monoclinic PbSi$_{5}$ (P2$_{1}$/m, no. 11); r2SCAN meta-GGA; avg. distance from Si to its 4 NNs: 2.430 Å
monoclinic PtIrCaSiGe (P2$_{1}$/m, no. 11), 2 + 2 superlattice; r2SCAN meta-GGA; avg. distance from Si to its 4 NNs: 2.425 Å; avg. distance from Ge to its 4 NNs: 2.488 Å